DFT results

HfPtS4 (space group P2/m, #10) / GW (G₀W₀@PBE) / computed smallest direct gap 1.488 eV
Mg3PH3 (space group Pm-3m, #221) / LDA / computed smallest direct gap 2.324 eV
MgCrO4 (space group Cmcm) / r2SCAN0 / computed smallest direct gap 4.762 eV
ordered PbHf0.5Ti0.5O3 (space group P4mm, #99) / HSE06 / computed smallest direct gap 4.042 eV
BaPbSr2Hf4O12 (space group I4/mmm, #139) / SCAN / computed smallest direct gap 3.930 eV
wurtzite magnesium oxide (space group P63mc, #186) / HSEsol / computed smallest direct gap 4.896 eV; vs measured: MgO (Fm-3m): band gap 7.8 eV (direct)
MgSiO3 (magnesium metasilicate) (space group R3c, #161), (0001) biaxial strain, ε = +2.4% / WC / computed smallest direct gap 4.587 eV; vs measured: unstrained MgSiO3 (enstatite, Pbca): band gap 8.8 eV (300 K, normal-incidence specular reflectance)
Y2Sc2GaN5 (space group I4/mmm), on the lattice of Y2Sc2InN5 / PBE / computed smallest direct gap 0.378 eV
ordered AlAs0.5Sb0.5 (space group R3m, #160), (11-20) in-plane biaxial strain of +2%, no out-of-plane cell relaxation / PBE (remark: doubtful: the gap is so narrow that the bands may be crossed or inverted) / computed smallest direct gap 0.134 eV
WO2 (tungsten dioxide), freestanding sheet / revPBE / computed smallest direct gap 1.848 eV
GaAlCO (space group P63mc, #186) / PBE / computed smallest direct gap 0.664 eV
wurtzite CdS (space group P63mc), +2.4% biaxial strain in the (11-20) plane, other dimensions held / rSCAN / computed smallest direct gap 1.313 eV; vs measured: unstrained CdS (P63mc): band gap 2.42 eV (bulk)